Q: What does vdW-DF-cx give for cubic Sr2Si (Fm-3m) (-0.8% biaxial strain in the (001) plane)?
A: The calculated band gap is 0.8 eV.

Q: What does r²SCAN50 give for HgAs2S4 (C2/m, No. 12)?
A: The calculated band gap is 4.3 eV.

Q: What does LDA give for B2NP (P-4m2)?
A: The calculated band gap is 1.2 eV.

Q: What does HSE06 give for ilmenite-type zinc metagermanate (+1.5% biaxial strain in the (11-20) plane)?
A: The calculated band gap is 4.2 eV.

Task: estimate the SOGGA result for indium(I) selenide (In2Se) (R-3m, No. 166).
Answer: calculated band gap 0.0 eV

Q: What does HSE06 give for BeZnS2 (R3m) (+1.6% biaxial strain in the (0001) plane)?
A: The calculated band gap is 4.1 eV.

Task: estimate the LAK result for MoRu3Cu2 (P4/mmm, No. 123) (on the lattice of MoPt3Cu2).
Answer: calculated band gap 0.0 eV

Task: estimate the rev-vdW-DF2 result for Ti2GaN (R-3m, No. 166) (at 5 GPa).
Answer: calculated band gap 0.0 eV

Q: What does HSE06 give for Ba2PbSiSe6 (C2, No. 5)?
A: The calculated band gap is 1.2 eV.

Q: What does HSE06 give for SnPb3Te4 (Pm-3m, No. 221)?
A: The calculated band gap is 0.4 eV.

Task: estimate the rVV10 result for SbS2 (P21, No. 4) (on the lattice of AsS2).
Answer: calculated band gap 0.7 eV

Q: What does optPBE-vdW give for Pt2RhAl (P4/mmm)?
A: The calculated band gap is 0.0 eV.

Q: What does GW (G0W0@HSE06) give for MgAlGaO4 (Imma, No. 74)?
A: The calculated band gap is 6.6 eV.

Q: What does HSE06 give for wurtzite GaAs (P63mc) (+3% biaxial strain in the (11-20) plane, other dimensions held)?
A: The calculated band gap is 0.6 eV.
Experimentally, unstrained GaAs (zincblende, F-43m) has a band gap of 1.43 eV.

Task: estimate the PBEsol+DMFT result for Ni5Al (Cmmm, No. 65) (-3% uniaxial strain along [001]).
Answer: calculated band gap 0.0 eV

Task: estimate the HSE06 result for BeZn2SSe2 (Imm2, No. 44).
Answer: calculated band gap 3.2 eV

Q: What does PBEsol+SOC give for LiNi7 (Fm-3m, No. 225) (on the lattice of PtNi7)?
A: The calculated band gap is 0.0 eV.

Q: What does LDA give for IrPtSn4 (P4/mmm, No. 123) (-1.6% biaxial strain in the (001) plane)?
A: The calculated band gap is 0.0 eV.

Task: estimate the r²SCAN result for IrPdNi2Si2 (P4mm, No. 99).
Answer: calculated band gap 0.0 eV

Task: estimate the r²SCAN+D3(BJ) result for ZrSnPtS6 (P3m1) (+2.25% shear strain between [11-20] and [1-100]).
Answer: calculated band gap 0.8 eV

Task: estimate the r²SCAN result for VCuAu2 (I-4m2, No. 119) (remark: not the ground state).
Answer: calculated band gap 0.0 eV

Q: What does PBEsol give for Ni6In2C (Fm-3m, No. 225)?
A: The calculated band gap is 0.0 eV.

Task: estimate the HSE06 result for CsNa2LaI6 (R3, No. 146).
Answer: calculated band gap 4.5 eV

Q: What does HSEsol give for silicon carbide (SiC) (Cmmm, No. 65) (at 9 GPa)?
A: The calculated band gap is 0.0 eV.
As measured, SiC (α, P63mc) at ambient pressure has a band gap of 3.03 eV (0 K, indirect).

Q: What does PBEsol give for Sr2PtH4 (I4/mmm) (-1% biaxial strain in the (001) plane)?
A: The calculated band gap is 1.1 eV.

Q: What does PBEsol give for Y2TeS (R3m)?
A: The calculated band gap is 0.0 eV.

Task: estimate the optB86b-vdW result for yttrium orthoaluminate (YAlO3) (Pnma, No. 62) (at 6 GPa).
Answer: calculated band gap 5.7 eV

Q: What does optB88-vdW give for CsCaAs (P4/nmm)?
A: The calculated band gap is 1.5 eV.

Task: estimate the HISS result for Mo5Si (Cmmm).
Answer: calculated band gap 0.0 eV

Task: estimate the vdW-DF3-opt2 result for W3VGeSi7 (P4mm, No. 99).
Answer: calculated band gap 0.0 eV

Q: What does LDA give for Sn3CdSSe3 (R3m)?
A: The calculated band gap is 0.0 eV.

Q: What does optB88-vdW give for CsIrSe2 (P63/mmc, No. 194)?
A: The calculated band gap is 0.9 eV.